PBEsol+DMFT predicts that the lanthanum yttrium nickel silicide LaYNi4Si4 (#65) has a calculated band gap of 0.0 eV.
PBEsol predicts that K2Sn4SeS7 (P1) (+3% biaxial strain in the (010) plane, other dimensions held) has a calculated band gap of 1.5 eV.
HSE06 predicts that ScPt5As (P4/mmm) has a calculated band gap of 0.0 eV.
r2SCAN predicts that intermetallic Mn3FePt2 (#123) (on the lattice of Mn3FeNi2) has a calculated band gap of 0.0 eV.
r²SCAN0 predicts that Al2B3P4As (R3m) has a calculated band gap of 2.1 eV.
HSE06 gives Ag2P2S7 (C2/m) a calculated band gap of 0.0 eV.
vdW-DF-C09 gives CdGeO2 (#8) (remark: doubtful: the cells may differ in a second way, such as a distortion that only some of them made, so their differences needn't come from the stated change) a calculated band gap of 1.3 eV.
PBEsol gives Pt5Ir2Ge3Si5 (#160) a calculated band gap of 0.0 eV.
HSE06 gives NaCdBr3 (R-3) a calculated band gap of 4.2 eV.
LDA predicts that Ca2N2Br (#15) (+1% biaxial strain in the (010) plane) has a calculated band gap of 0.0 eV.
HSE06 gives the rubidium lithium tungsten oxide RbLiWO4 (#173) (on the lattice of RbLiCrO4) a calculated band gap of 6.4 eV.
evGW0@PBEsol gives SnGeO4 (#65) (+1.2% biaxial strain in the (100) plane) a calculated band gap of 2.8 eV.
HSE06 predicts that GaHf4GeB2 (#187) (on the lattice of Hf4GaGeC2) has a calculated band gap of 0.0 eV.
r²SCAN0 predicts that SnZnSeTe (Cc) has a calculated band gap of 1.4 eV.
HSE06+D3(BJ) gives C12H4Cl4S4 (#14) (at 2 GPa) a calculated band gap of 3.2 eV.
PBE0-1/3 predicts that the lithium cadmium nitride Li4CdN2 (#12) (-1.2% biaxial strain in the (0001) plane) has a calculated band gap of 2.7 eV.
rev-vdW-DF2 predicts that LuScH2Br4 (P-6) has a calculated band gap of 2.7 eV.
AM05 predicts that W4Ge3Si5 (#8) (+3.6% biaxial strain in the (010) plane) has a calculated band gap of 0.0 eV.
HSE06 predicts that MoLi3O3Cl3 (#146) has a calculated band gap of 4.0 eV.
HSE06 predicts that cubic Sn3Y has a calculated band gap of 0.0 eV.
r2SCAN predicts that intermetallic IrPtAg2Al4 (#99) (+3% uniaxial strain along [100], other dimensions held) has a calculated band gap of 0.0 eV.
PBEsol predicts that the lead vanadium sulfide PbVS3 (#36) (spins alternating (100) planes) has a calculated band gap of 0.0 eV.
CAM-B3LYP predicts that Pb3SnSe3Te (Amm2) (-2% biaxial strain in the (001) plane) (remark: doubtful: the run may have ended in a false, metastable or unconverged electronic or spin state) has a calculated band gap of 0.8 eV.
LDA predicts that CdCaPH (#186) has a calculated band gap of 1.0 eV.